First-principles data

According to r²SCAN-D4//ωB97X-D3(BJ), dissociative ionization of gaseous SiF4(NH3) to SiF4⁺ + NH3 + 2e⁻ by electron impact (remark: not checked against measurements) has a thermochemical threshold energy at 0 K of 15.07 eV.